PET-OMat-S (machine-learned potential) predicts that tetragonal ordered Ta1.75Nb0.25Pt [I4mm] has a bulk modulus B of 205 GPa.
PET-OMat-S (machine-learned potential) gives orthorhombic Ag2AsS3 [Imm2] (ε_biax = -1.5% in the (100) plane) a lowest Γ-point phonon frequency excluding acoustic modes (imaginary reported as negative) of 41.56 1/cm.
r²SCAN predicts that BaGa2O4 [C2] has a directionally averaged hole effective mass (harmonic mean) of 1.461 m_e, a G_Hill of 34.37 GPa, a VRH-averaged elastic modulus E of 89.47 GPa, a max. Γ phonon freq. (computed cell) of 791.5 1/cm, a Poisson's ratio (Hill) of 0.301 and an aggregate compressional wave velocity VP of 4.861 km/s.
r²SCAN gives tetragonal V4Al3 [I4/mmm] an electronic density of states near the Fermi level (within about 0.2 eV) of 0.539 states/eV per atom.
PET-OMat-S+D3(BJ) (machine-learned potential) gives tetragonal CoGa2Se4 [I-42m] (ε_biax = -1.5% in the (001) plane) an atomic volume of 23.0 Å3/atom.
r2SCAN+D3(BJ) gives trigonal ordered SnS0.5Se0.5Te [P3m1] (under biaxial strain of +2% in the (0001) plane, other dimensions fixed) an electronic density of states near the Fermi level (within about 0.2 eV) of 0.164 states/eV per atom, an E_strain of 7.842 meV per atom and an average in-plane normal stress (+ tensile, − compressive) of 2.188 GPa.
PBEsol gives orthorhombic Zr2Mg3Ge [Pmm2] an atomic volume of 20.1 Å3/atom.
LDA predicts that NbNi6Si [P-6m2] has an atomic volume of 10.9 Å3/atom.
PET-MAD-S 1.6 (machine-learned potential) predicts that monoclinic ordered Rb0.5K0.5TlBr0.5Cl1.5 [Pm] has an atomic volume of 34.7 Å3/atom.
r2SCAN+D3(BJ)-ATM+SOC gives orthorhombic Li3Ti3Ir3SnSi2 [Imm2] (ε_biax = +1.5% in the (100) plane) an atomic volume of 14.1 Å3/atom.
HSE03 gives rhombohedral magnesium hexafluorosilicate [R-3] a lowest Γ-point phonon frequency excluding acoustic modes (imaginary reported as negative) of 60.84 1/cm.
PBEsol predicts that tetragonal W2VMo3Cr2 [I4mm] has an electronic density of states near the Fermi level (within about 0.4 eV) of 0.586 states/eV per atom, a G_Hill of 119.6 GPa, a VRH-averaged elastic modulus E of 313.7 GPa, a max. Γ phonon freq. (computed cell) of 306.8 1/cm, an alloy formation enthalpy from the P4mm parent compounds WMo2Cr and WV2Cr of -32.02 meV per atom and a Poisson's ratio (Hill) of 0.312.